Calculated properties

| Compound | Symmetry | Theory | Volume per atom [Å3/atom] |
|---|---|---|---|
| Cu2In4SbPS4 | C222, orthorhombic | PBEsol | 23.6 |